[optB88-vdW//rev-vdW-DF2] Cu(acac)2 adsorbed on Al-terminated θ-CuAl2(001) precovered with 5.5 C2H5 per nm², 1.83 nm² cell, acac: acetylacetonate (remark: a rough estimate, and no saddle): barrier to passage of the molecule through the surface layer, measured from the gas phase = 0.22 eV
[r2SCAN+rVV10//rev-vdW-DF2] Si3H8 adsorbed on Si-terminated TaSi2(10-12) precovered with 9.2 Cl per nm², 1.53 nm² cell (remark: may include a further rebuilding of the surface; the layer is metastable; a rough estimate, and no saddle; the path's top lies elsewhere): barrier to passage of the molecule through the surface layer, measured from the gas phase = 1.55 eV